DFT results

α-cristobalite SiO2(101) with 4.9 single silanols per nm², band of the symmetric N-C stretch of CH3 bonded to N (mixed with the rock of CH3 bonded to N; Si-N stretch of N bonded to two C and Si; the higher in wavenumber of 2 such; one mode per cell) at the reacting site after the step O-SiMe3* + SiH(NMe2)3 → O-SiH(NMe2)2* + SiMe3(NMe2) (earlier: SiMe3(NMe2) binds at O-H and loses NMe2 as HNMe2), 1.6 nm² cell; DFT (PBEsol) (remark: such values missed their lab check in r2SCAN+rVV10; the product may have lower forms); harm. freq.: 1000 cm-1
pristine Ru(0001) slab, band of the symmetric C-H stretch of CH3 bonded to N (one mode per cell) at the reacting site after the step NMe2* → NMe* + CH3* (earlier: NMe2 is adsorbed alone), 1.0 nm² cell; r2SCAN+rVV10 (remark: such values missed their lab check in r2SCAN+rVV10; the product may have lower forms); harm. freq.: 2980 cm-1; anharmonicity-corrected wavenumber (Morse model): 2847 cm-1; harmonic band position after H → D exchange: 2133 cm-1
cubic gallium monophosphide, Mg on the Ga site neighboring O on the P site, charge -2, Cs symmetry, local vibrational mode: the highest of 4; PBEsol at r2SCAN's lattice; harmonic wavenumber for a supercell of 64 lattice sites with single-k-point sampling: 521 cm-1
zincblende zinc monoselenide, Al on the Zn site neighboring Li on the Zn site, charge 0, Cs symmetry, local vibrational mode: the 2nd highest of 6; r2SCAN meta-GGA; harm. freq.: 390 cm-1; harmonic wavenumber for a supercell of 64 lattice sites with single-k-point sampling: 398 cm-1; harmonic vibrational wavenumber after ⁷Li → ⁶Li substitution of the defect Li atom: 420 cm-1
clean germanium (100) surface with p(2×2) dimer buckling, band of the symmetric C-H stretch of CH3 bonded to N (one mode per cell) at the reacting site after the step SiMe3(NMe2) → SiMe3* + NMe2*, 1.3 nm² cell; rev-vdW-DF2 (remark: the product may have lower forms); harm. freq.: 2832 cm-1
ferroelectric orthorhombic hafnium dioxide, C on the O site neighboring an O-site vacancy, charge +2, at a 3-fold site of O, C1 symmetry, local vibrational mode: the only one, an asymmetric O-C-Hf stretch; PBEsol at r2SCAN's lattice (remark: its lab check passed, but had no case like this); harm. freq.: 922 cm-1
wurtzite zinc monoxide, Al on the Zn site neighboring Cu on the Zn site, charge +1, Cs symmetry, local vibrational mode: the 3rd highest of 7, mainly a stretch of O-Al; r2SCAN meta-GGA (remark: its lab check passed, but had no case like this); harm. freq.: 688 cm-1; harmonic wavenumber after ¹⁶O → ¹⁸O isotopic substitution of one oxygen atom 1.80 Å from the defect's aluminum: 680 cm-1
wurtzite AlN (P63mc), B on Al's site next to interstitial N, charge +3, Cs symmetry, local vibrational mode: the highest of 5, shared by the defect's N and B; r2SCAN meta-GGA (remark: the structure may be metastable in r2SCAN); harm. freq.: 1366 cm-1; harmonic LVM frequency (defect nitrogen as ¹⁵N instead of ¹⁴N): 1338 cm-1; harmonic vibrational frequency with the defect's ¹¹B replaced by ¹⁰B: 1376 cm-1; harmonic LVM frequency (¹⁵N instead of ¹⁴N on one atom 1.30 Å away from the defect nitrogen): 1357 cm-1
fully passivated Si(100)-2×1 with one OH on each dimer atom along one side of the row and one H on each along the other, band of the C-C stretch of CH3 bonded to C (mixed with the N-C stretch of CH2 bonded to C and N; the lower in wavenumber of 2 such; one mode per cell) at the reacting site after the step O-H* + Hf(NEtMe)4 → O-Hf(NEtMe)3* + HNEtMe, 1.2 nm² cell; rev-vdW-DF2 (remark: the product may have lower forms); harm. freq.: 868 cm-1
amorphous Al2O3 surface with 7.2 OH groups per nm², band of the O-H stretch of hydrogen-bonded OH bonded to two Al (the lower in wavenumber of 2 such; one mode per cell) at the reacting site before the step O-H* + HfCl4 → O-HfCl3* + HCl, 1.1 nm² cell; r2SCAN+rVV10 (remark: such values missed their lab check in r2SCAN+rVV10; one small patch, and a learned potential made the glass; other bonds also changed, which the equation doesn't show); harm. freq.: 3431 cm-1; harmonic band position after H → D exchange: 2502 cm-1
wurtzite gallium mononitride, Be on the Ga site neighboring F on the N site, charge -1, C1 but nearly Cs symmetry, local vibrational mode: the 4th highest of 4, in a phonon gap; r2SCAN meta-GGA (remark: its lab check passed, but had no case like this); harm. freq.: 377 cm-1
amorphous InGaZnO4 surface with 6.9 OH groups per nm², band of the bend of OH bonded to Ga (mixed with the bend of OH bonded to two Zn; one mode per cell) at the reacting site before the step O-SiH3* + H2O → O-SiH2(OH)* + H2 (earlier: SiH3(NiPr2) binds at O-H and loses NiPr2 as HNiPr2), 1.2 nm² cell; rev-vdW-DF2 (remark: such values missed their lab check in r2SCAN+rVV10; one small patch, and a learned potential made the glass); harm. freq.: 824 cm-1
β-Si3N4(0001) with 6.0 NH2 and 6.0 NH per nm², band of the rock of NH2 bonded to Si (mixed with the wag of NH2 bonded to Hf and Si; the highest in wavenumber of 3 such; one mode per cell) at the reacting site after the step N-HfCl(NH2)2* + NH3 → N-Hf(NH2)3* + HCl (earlier: HfCl4 binds at N-H and loses Cl as HCl, then NH3 replaces the grafted group's Cl with NH2, releasing HCl (twice)), 1.5 nm² cell; r2SCAN+rVV10 (remark: such values missed their lab check in r2SCAN+rVV10; the product may have lower forms); harm. freq.: 974 cm-1
Ir(111) surface with a (2×2) overlayer of O in fcc hollows at 0.25 ML coverage, gain peak (mostly the bend of CH bonded to two C, Ir and Pt) in the infrared difference spectrum (after less before, reacting groups only, field normal to the surface, 20 cm-1 line width) of the step Pt(MeCp)Me3 → C9H15Pt* + H* (Pt(MeCp)Me3 dissociates at a C-H bond of the ring's methyl), 1.0 nm² cell; r2SCAN+rVV10 (remark: such values missed their lab check in r2SCAN+rVV10; the product may have lower forms); harm. freq.: 1190 cm-1
pristine Al(111) slab, band of the symmetric Si-C stretch of CH3 bonded to Si (one mode per cell) at the reacting site after the step SiMe3* → SiMe2* + Me* (earlier: SiMe3(NMe2) dissociates at its bond to NMe2), 1.1 nm² cell; DFT (PBEsol) (remark: such values missed their lab check in r2SCAN+rVV10; the product may have lower forms); harm. freq.: 607 cm-1
wurtzite beryllium monoxide (No. 186), interstitial H neighboring interstitial H, charge 0, C3v symmetry, local vibrational mode: the highest of 3, mainly a stretch of H-H; PBEsol at r2SCAN's lattice; harm. freq.: 4522 cm-1
zincblende indium monophosphide (No. 216), Cd on the In site neighboring a P antisite on the In site, charge -1, C1 symmetry, local vibrational mode: the 6th highest of 10, mostly of atoms other than the defect's P, in a phonon gap; r2SCAN meta-GGA (remark: its lab check passed, but had no case like this); harm. freq.: 268 cm-1